First-principles data

According to HISS, N on O's site in amorphous InGaZnO4 (at an O site originally bonded to Ga at 1.91 Å, In at 2.14 Å, In at 2.26 Å, In at 2.33 Å) (remark: a learned potential made the glass; not checked against measurements, and a related check on crystals missed; one site in one model) has a reaction energy of filling the O vacancy (negative if favourable) (from ½N2, charge 0 when empty and -1 when filled, Fermi level at the conduction band minimum) of -0.87 eV and a reaction energy of filling the O vacancy (negative if favourable) (from ½N2, charge +2 when empty and -1 when filled, Fermi level at the conduction band minimum) of -1.23 eV.
At the r²SCAN level, one Cl atom replacing one O atom in amorphous In-Ga-Zn oxide (In:Ga:Zn atomic ratio 1:3:2) (O site, original bond lengths Ga–O 1.85 Å, In–O 2.06 and 2.12 Å, Zn–O 2.47 Å) (remark: a learned potential made the glass; not checked against measurements; one site in one model) shows a reaction energy of filling the O vacancy (negative if favourable) (from ½Cl2, charge 0 when empty and +1 when filled, Fermi level at the conduction band minimum) of -1.23 eV and a reaction energy of filling the O vacancy (negative if favourable) (from ½Cl2, charge +2 when empty and +1 when filled, Fermi level at the conduction band minimum) of -1.75 eV.
According to r²SCAN, one F atom replacing one O atom in amorphous In-Ga-Zn oxide (In:Ga:Zn atomic ratio 1:4:1) (O site originally coordinated by three Ga atoms at 1.83, 1.87 and 1.97 Å) (remark: a learned potential made the glass; not checked against measurements; one site in one model) has a reaction energy of filling the O vacancy (negative if favourable) (from ½F2, charge 0 when empty and +1 when filled, Fermi level at the conduction band minimum) of -4.72 eV and a reaction energy of filling the O vacancy (negative if favourable) (from ½F2, charge +2 when empty and +1 when filled, Fermi level at the conduction band minimum) of -4.99 eV.
According to HSE06 (relaxed in HSE06), F on O's site in amorphous Ga-Zn oxide (Ga:Zn = 1:5) (at an O site originally bonded to Ga at 1.82 Å, Ga at 1.84 Å, Zn at 1.98 Å) (remark: a learned potential made the glass; not checked against measurements; one site in one model) has a reaction energy of filling the O vacancy (negative if favourable) (from ½F2, charge 0 when empty and +1 when filled, Fermi level at the conduction band minimum) of -4.09 eV and a reaction energy of filling the O vacancy (negative if favourable) (from ½F2, charge +2 when empty and +1 when filled, Fermi level at the conduction band minimum) of -4.39 eV.
According to HISS, substitutional N on the O site in amorphous In-Ga-O (In:Ga = 3:1) (O site, original bond lengths 1.91 Å (Ga) and 2.20, 2.21, 2.33 Å (In)) (remark: a learned potential made the glass; not checked against measurements, and a related check on crystals missed; one site in one model) has a reaction energy of filling the O vacancy (negative if favourable) (from ½N2, charge 0 when empty and -1 when filled, Fermi level at the conduction band minimum) of -1.20 eV and a reaction energy of filling the O vacancy (negative if favourable) (from ½N2, charge +2 when empty and -1 when filled, Fermi level at the conduction band minimum) of -0.70 eV.
According to HISS, the O-site Cl dopant in a-Ga2O3 (O site originally coordinated by three Ga atoms at 1.81, 1.87 and 1.92 Å) (remark: a learned potential made the glass; not checked against measurements; one site in one model) has a reaction energy of filling the O vacancy (negative if favourable) (from ½Cl2, charge 0 when empty and +1 when filled, Fermi level at the conduction band minimum) of 0.76 eV and a reaction energy of filling the O vacancy (negative if favourable) (from ½Cl2, charge +2 when empty and +1 when filled, Fermi level at the conduction band minimum) of -0.96 eV.
At the HISS level, F on O's site in amorphous In-Zn oxide (In:Zn = 5:1) (at an O site originally bonded to In at 2.04 Å, In at 2.11 Å, In at 2.15 Å) (remark: a learned potential made the glass; not checked against measurements; one site in one model) shows a reaction energy of filling the O vacancy (negative if favourable) (from ½F2, charge 0 when empty and +1 when filled, Fermi level at the conduction band minimum) of -4.78 eV and a reaction energy of filling the O vacancy (negative if favourable) (from ½F2, charge +2 when empty and +1 when filled, Fermi level at the conduction band minimum) of -5.02 eV.
According to HSE06 (relaxed in HSE06), one Cl atom replacing one O atom in amorphous In-Ga-Zn oxide (In:Ga:Zn atomic ratio 2:1:2) (avg. over sites) (remark: a learned potential made the glass; not checked against measurements) has a reaction energy of filling the O vacancy (negative if favourable) (from ½Cl2, charge 0 when empty and +1 when filled, Fermi level at the conduction band minimum) of -1.56 eV.